Formula	System	Functional	Remark	Result
bare Ta(110)	ordered monolayer of the phosphonic acid C4H11O3P (R-PO(OH)2 → RPO3H* + ½ H2, R = butyl)	optB88-vdW on rev-vdW-DF2 geometries	not checked against measurements; a small difference, which magnifies errors	reaction energy per added molecule (on going from 4.35 to 5.21 per nm², negative if favourable) -2.8 eV
bare wurtzite ZnO(10-10)	ordered monolayer of the carboxylic acid C9H18O2 (R-COOH → RCOO* + H*, R = octyl, H* on a surface anion)	BEEF-vdW on rev-vdW-DF2 geometries	not checked against measurements; a small difference, which magnifies errors	reaction energy per added molecule (on going from 2.98 to 3.98 per nm², negative if favourable) -1.7 eV; reaction energy per added molecule (on going from 3.98 to 4.47 per nm², negative if favourable) -1.5 eV
bare WC(0001), ending in W	ordered monolayer of the amine C18H39N (R-NH2 → RNH2*, R = octadecyl)	rev-vdW-DF2	not checked against measurements; a small difference, which magnifies errors	reaction energy per added molecule (on going from 3.90 to 4.55 per nm², negative if favourable) -2.3 eV; reaction energy per added molecule (on going from 4.55 to 5.47 per nm², negative if favourable) -2.1 eV
uncoated RuO<sub>2</sub>(110) substrate	ordered monolayer of the carboxylic acid C9H18O2 (R-COOH → RCOO* + H*, R = octyl, H* on a surface anion)	optB88-vdW on rev-vdW-DF2 geometries	not checked against measurements; r2SCAN+rVV10's magnetism here may be an artefact; a small difference, which magnifies errors; at one density or more, without spin, though the layer may be magnetic	reaction energy per added molecule (on going from 2.55 to 3.40 per nm², negative if favourable) -2.5 eV
bare rutile TiO2(110)	ordered monolayer of the sulfonic acid C6H6O3S (R-SO3H → RSO3* + H*, R = phenyl, H* on a surface anion)	BEEF-vdW on rev-vdW-DF2 geometries	not checked against measurements; sensitive to the slab's thickness; a small difference, which magnifies errors; at one density or more, not every molecule is bonded to the surface; at one density or more, protons moved, so the layer isn't quite the equation's product	reaction energy per added molecule (on going from 3.49 to 5.23 per nm², negative if favourable) -0.8 eV
bare rutile SnO2(110)	ordered monolayer of the sulfonic acid C18H38O3S (R-SO3H → RSO3* + H*, R = octadecyl, H* on a surface anion)	r2SCAN+rVV10 on rev-vdW-DF2 geometries	not checked against measurements; sensitive to the slab's thickness; a small difference, which magnifies errors; at one density or more, not every molecule is bonded to the surface	reaction energy per added molecule (on going from 3.11 to 4.66 per nm², negative if favourable) -2.7 eV
α-Al<sub>2</sub>O<sub>3</sub> (surface orientation (1-102), no adsorbates)	ordered monolayer of the phosphonic acid C4H11O3P (R-PO(OH)2 → RPO3H* + H*, R = butyl, H* on a surface anion)	BEEF-vdW on rev-vdW-DF2 geometries	not checked against measurements; a small difference, which magnifies errors; at one density or more, protons moved, so the layer isn't quite the equation's product	reaction energy per added molecule (on going from 2.74 to 4.11 per nm², negative if favourable) -3.5 eV
bare CoSi2(111), ending in a Si-Co-Si trilayer	ordered monolayer of the thiol C12H26S (R-SH → RS* + ½ H2, R = dodecyl)	rev-vdW-DF2	not checked against measurements; a small difference, which magnifies errors	reaction energy per added molecule (on going from 3.28 to 4.10 per nm², negative if favourable) -2.1 eV; reaction energy per added molecule (on going from 4.10 to 5.47 per nm², negative if favourable) 1.6 eV
pristine Cu(110)	ordered monolayer of the thiol C18H38S (R-SH → RS* + ½ H2, R = octadecyl)	rev-vdW-DF2	not checked against measurements; without the metal adatoms that real thiolates bind; a thicker slab binds a little more weakly; a small difference, which magnifies errors	reaction energy per added molecule (on going from 3.72 to 4.46 per nm², negative if favourable) -3.0 eV; reaction energy per added molecule (on going from 4.46 to 5.58 per nm², negative if favourable) -2.4 eV
pristine Pt(111)	ordered monolayer of the amine C10H6F17N (R-NH2 → RNH2*, R = 1H,1H,2H,2H-perfluorodecyl)	BEEF-vdW on rev-vdW-DF2 geometries	not checked against measurements; a small difference, which magnifies errors	reaction energy per added molecule (on going from 2.50 to 3.00 per nm², negative if favourable) -0.3 eV; reaction energy per added molecule (on going from 3.00 to 3.75 per nm², negative if favourable) -1.6 eV
bare RuAl(110)	ordered monolayer of the phosphonic acid C8H19O3P (R-PO(OH)2 → RPO3H* + ½ H2, R = octyl)	r2SCAN+rVV10 on rev-vdW-DF2 geometries	not checked against measurements; r2SCAN+rVV10's magnetism here may be an artefact; a small difference, which magnifies errors	reaction energy per added molecule (on going from 3.19 to 3.99 per nm², negative if favourable) -2.6 eV
uncoated MgO(100) substrate	ordered monolayer of the phosphonic acid C4H11O3P (R-PO(OH)2 → RPO3H* + H*, R = butyl, H* on a surface anion)	BEEF-vdW on rev-vdW-DF2 geometries	not checked against measurements; a small difference, which magnifies errors	reaction energy per added molecule (on going from 3.25 to 3.79 per nm², negative if favourable) -0.4 eV
uncoated AlN(10-10) substrate	ordered monolayer of the phosphonic acid C10H6F17O3P (R-PO(OH)2 → RPO3H* + H*, R = 1H,1H,2H,2H-perfluorodecyl, H* on a surface anion)	BEEF-vdW on rev-vdW-DF2 geometries	not checked against measurements; a small difference, which magnifies errors; at one density or more, protons moved, so the layer isn't quite the equation's product	reaction energy per added molecule (on going from 2.16 to 2.59 per nm², negative if favourable) -6.5 eV; reaction energy per added molecule (on going from 2.59 to 3.24 per nm², negative if favourable) -8.5 eV
uncoated ZrN(100) substrate	ordered monolayer of the phosphonic acid C8H19O3P (R-PO(OH)2 → RPO3H* + ½ H2, R = octyl)	BEEF-vdW on rev-vdW-DF2 geometries	not checked against measurements; a small difference, which magnifies errors	reaction energy per added molecule (on going from 3.18 to 3.82 per nm², negative if favourable) -3.5 eV; reaction energy per added molecule (on going from 3.82 to 4.77 per nm², negative if favourable) -4.2 eV
bare monoclinic HfO2(001)	ordered monolayer of the carboxylic acid C7HF5O2 (R-COOH → RCOO* + H*, R = pentafluorophenyl, H* on a surface anion)	optB88-vdW on rev-vdW-DF2 geometries	not checked against measurements; the surface may rebuild to a lower form; a small difference, which magnifies errors; at one density or more, includes a rearrangement of the surface; at one density or more, the reference surface relaxed to a lower form	reaction energy per added molecule (on going from 1.90 to 2.53 per nm², negative if favourable) -3.3 eV
uncoated TiN(100) substrate	ordered monolayer of the sulfonic acid C4H10O3S (R-SO3H → RSO3* + ½ H2, R = butyl)	BEEF-vdW on rev-vdW-DF2 geometries	not checked against measurements; a small difference, which magnifies errors	reaction energy per added molecule (on going from 3.20 to 3.74 per nm², negative if favourable) -1.2 eV; reaction energy per added molecule (on going from 3.74 to 4.48 per nm², negative if favourable) -2.2 eV
α-quartz SiO2(0001) with 9.7 geminal silanols per nm²	ordered monolayer of the aminosilane C15H36N2Si (O-H* + R-SiMe2(NMe2) → O-SiMe2R* + HNMe2, R = 11-aminoundecyl)	BEEF-vdW on rev-vdW-DF2 geometries	not checked against measurements; a small difference, which magnifies errors	reaction energy per added molecule (on going from 1.95 to 2.44 per nm², negative if favourable) -1.0 eV; reaction energy per added molecule (on going from 2.44 to 3.25 per nm², negative if favourable) 1.5 eV
pristine Pd(111)	ordered monolayer of the phosphonic acid C12H27O3P (R-PO(OH)2 → RPO3H* + ½ H2, R = dodecyl)	r2SCAN+rVV10 on rev-vdW-DF2 geometries	not checked against measurements; r2SCAN+rVV10's magnetism here may be an artefact; a small difference, which magnifies errors; at one density or more, without spin, though the layer may be magnetic	reaction energy per added molecule (on going from 3.81 to 4.36 per nm², negative if favourable) -1.6 eV; reaction energy per added molecule (on going from 4.36 to 5.09 per nm², negative if favourable) -1.3 eV
pristine Ir(111)	ordered monolayer of the thiol C6HF5S (R-SH → RS* + ½ H2, R = pentafluorophenyl)	optB88-vdW on rev-vdW-DF2 geometries	not checked against measurements; a thicker slab probably binds a little more strongly; a small difference, which magnifies errors; at one density or more, a ring has leant over, and binds through its carbons	reaction energy per added molecule (on going from 2.62 to 3.14 per nm², negative if favourable) -1.4 eV; reaction energy per added molecule (on going from 3.14 to 3.93 per nm², negative if favourable) -1.6 eV
pristine Re(0001)	ordered monolayer of the phosphonic acid C12H27O3P (R-PO(OH)2 → RPO3H* + ½ H2, R = dodecyl)	BEEF-vdW on rev-vdW-DF2 geometries	not checked against measurements; a small difference, which magnifies errors	reaction energy per added molecule (on going from 3.81 to 4.36 per nm², negative if favourable) -2.6 eV; reaction energy per added molecule (on going from 4.36 to 5.08 per nm², negative if favourable) -1.0 eV
OH-saturated 4H-SiC(0001), each outermost Si carrying one OH	ordered monolayer of the aminosilane C16H21NSi (O-H* + R-SiMe2(NMe2) → O-SiMe2R* + HNMe2, R = biphenyl-4-yl)	r2SCAN+rVV10 on rev-vdW-DF2 geometries	not checked against measurements; on the hexagonally stacked one of this polytype's two terraces; a small difference, which magnifies errors; at one density or more, the reference surface relaxed to a lower form	reaction energy per added molecule (on going from 2.04 to 2.44 per nm², negative if favourable) 1.2 eV
bare La<sub>2</sub>O<sub>3</sub>(0001) in its hexagonal polymorph	ordered monolayer of the amine C10H6F17N (R-NH2 → RNH2*, R = 1H,1H,2H,2H-perfluorodecyl)	r2SCAN+rVV10 on rev-vdW-DF2 geometries	not checked against measurements; a small difference, which magnifies errors	reaction energy per added molecule (on going from 2.49 to 2.99 per nm², negative if favourable) -2.2 eV; reaction energy per added molecule (on going from 2.99 to 3.74 per nm², negative if favourable) -1.4 eV
pristine Au(111)	ordered monolayer of the phosphonic acid C6H7O3P (R-PO(OH)2 → RPO3* + H2, R = phenyl)	optB88-vdW on rev-vdW-DF2 geometries	not checked against measurements; without the herringbone reconstruction; a small difference, which magnifies errors	reaction energy per added molecule (on going from 3.43 to 3.92 per nm², negative if favourable) 0.4 eV; reaction energy per added molecule (on going from 3.92 to 4.58 per nm², negative if favourable) 0.4 eV
pristine Al(111)	ordered monolayer of the alkyne C20H38 (R-C≡CH → RCC* + ½ H2, R = octadecyl)	r2SCAN+rVV10 on rev-vdW-DF2 geometries	not checked against measurements; a thicker slab binds a little more weakly; a small difference, which magnifies errors	reaction energy per added molecule (on going from 3.63 to 4.15 per nm², negative if favourable) -2.0 eV; reaction energy per added molecule (on going from 4.15 to 4.84 per nm², negative if favourable) -1.5 eV
uncoated GaN(10-10) substrate	ordered monolayer of the sulfonic acid C12H26O3S (R-SO3H → RSO3* + H*, R = dodecyl, H* on a surface anion)	rev-vdW-DF2	not checked against measurements; a small difference, which magnifies errors	reaction energy per added molecule (on going from 2.43 to 3.04 per nm², negative if favourable) -5.0 eV; reaction energy per added molecule (on going from 3.04 to 4.06 per nm², negative if favourable) -3.3 eV
pristine Ni(111)	ordered monolayer of the carboxylic acid C12H25NO2 (R-COOH → RCOO* + ½ H2, R = 11-aminoundecyl)	r2SCAN+rVV10 on rev-vdW-DF2 geometries	not checked against measurements; a small difference, which magnifies errors	reaction energy per added molecule (on going from 3.85 to 4.81 per nm², negative if favourable) -2.2 eV; reaction energy per added molecule (on going from 4.81 to 5.50 per nm², negative if favourable) -2.0 eV
clean Ta-terminated θ-TaN(0001)	ordered monolayer of the phosphonic acid C4H11O3P (R-PO(OH)2 → RPO3H* + ½ H2, R = butyl)	optB88-vdW on rev-vdW-DF2 geometries	not checked against measurements; the uncoated surface has a lower, rebuilt form; a small difference, which magnifies errors; at one density or more, a head's P has sunk onto the metal, so it's no plain phosphonate; at one density or more, a proton has passed between the heads, so the equation gives their average form	reaction energy per added molecule (on going from 3.84 to 4.48 per nm², negative if favourable) -2.5 eV
bare monoclinic ZrO<sub>2</sub>(001) substrate	ordered monolayer of the amine C4H11N (R-NH2 → RNH2*, R = butyl)	BEEF-vdW on rev-vdW-DF2 geometries	not checked against measurements; the surface may rebuild to a lower form; a small difference, which magnifies errors; at one density or more, includes a rearrangement of the surface	reaction energy per added molecule (on going from 2.48 to 3.73 per nm², negative if favourable) -0.9 eV
pristine Ru(0001)	ordered monolayer of the amine C18H39N (R-NH2 → RNH2*, R = octadecyl)	optB88-vdW on rev-vdW-DF2 geometries	not checked against measurements; a small difference, which magnifies errors	reaction energy per added molecule (on going from 3.97 to 4.54 per nm², negative if favourable) -2.0 eV; reaction energy per added molecule (on going from 4.54 to 5.29 per nm², negative if favourable) -2.4 eV
pristine Ag(111)	ordered monolayer of the alcohol C4H10O (R-OH → RO* + ½ H2, R = butyl)	rev-vdW-DF2	not checked against measurements; a small difference, which magnifies errors	reaction energy per added molecule (on going from 3.97 to 4.63 per nm², negative if favourable) -0.1 eV; reaction energy per added molecule (on going from 4.63 to 5.56 per nm², negative if favourable) 0.2 eV
Si(111), with one OH on each top Si atom	ordered monolayer of the aminosilane C10H17NSi (O-H* + R-SiMe2(NMe2) → O-SiMe2R* + HNMe2, R = phenyl)	optB88-vdW on rev-vdW-DF2 geometries	not checked against measurements; a small difference, which magnifies errors; at one density or more, includes a rearrangement of the surface	reaction energy per added molecule (on going from 2.61 to 3.13 per nm², negative if favourable) 0.5 eV